Formula & Method & Remark & Shortest Ta-N distance (adsorbate Ta, surface N) [Å] & Shortest bond from adsorbate Ta to surface Ta [Å] & Shortest N-Ta distance (adsorbate N, surface Ta) [Å] & C-H bond length of the adsorbed species [Å] & Longest tantalum-nitrogen bond length in the adsorbate [Å] & Longest carbon-nitrogen bond length in the adsorbate [Å] \\
\hline
Ta(N(CH3)2)4N adsorbed on N-terminated ε-TaN(10-11) & rev-vdW-DF2 & some starts fell apart, so it may be short-lived & 2.21 & 2.89 & 2.06 & 1.14 & 2.23 & 1.48 \\